1T-SnSe2 (P-3m1, no. 164), temperature: 900, bands: hse06, carriers: holes, doping: 19 | AMSET without the carriers' screening of phonons (r²SCAN's bands fitted to HSE06's, with spin-orbit coupling) | hole POP scattering rate at 900 K (undoped crystal) 250.3 per ps | AMSET thermopower at 900 K for 10¹⁹ cm⁻³ hole doping 521 μV K⁻¹